Simulation summary

Crystal & Space group & Case & Functional & Transition level above valence band (+3/+1) [eV] & Transition level below conduction band (+3/+1) [eV] \\
\hline
MgS & F$\bar{4}$3m, #216 & point defect $\mathrm{P_{S}}$ & r2SCAN with HSE06 band edges & 0.68 & 3.84 \\